Computed values

monoclinic AsCo$_2$SbSe$_2$ (P2$_1$) by HSE06 → ⟨d$_{NN}$⟩ (Se site, 4-fold coordination) 2.437 Å
monoclinic CdHgMg$_2$Se$_5$Zn (Cm) by PBEsol → ⟨d$_{NN}$⟩ (Se site, 4-fold coordination) 2.575 Å
PtSeBr2 (P21/m) by r2SCAN+rVV10 → ⟨d$_{NN}$⟩ (Se site, 4-fold coordination) 2.521 Å
MgZn3Se4 (Pm) by r²SCAN → ⟨d$_{NN}$⟩ (Se site, 4-fold coordination) 2.486 Å
Mg3CdHg2Se6 (C2/m) by PBEsol → ⟨d$_{NN}$⟩ (Se site, 4-fold coordination) 2.654 Å